compound	symmetry	case	functional	result
rhombohedral Ta₅W₂C₇	R3̄m	-	PET-OMat-S (machine-learned potential)	lowest zone-centre optic mode frequency (negative when imaginary) 47.45 cm⁻¹
trigonal Ge₂InSbTe₅	P3m1	+0.5% uniaxial strain along [11-20]	rev-vdW-DF2	average Poisson strain -0.180 %